Computed values

LDA gives Pd3Ru2PtSi3 in #38 ((001) in-plane biaxial strain of +2%) a computed band gap of 0.00 eV.
PBE0+D3(BJ) gives Zn6S4SeTe in P3m1 a computed band gap of 1.88 eV.